Simulation summary

| formula | space group | system | functional | remark | stabilisation energy of the self-trapped state [eV] |
|---|---|---|---|---|---|
| Zr3N4 | No. 62 | self-trapped electron polaron | DFT-r2SCAN | no self-trapped carrier was found | 0.00 |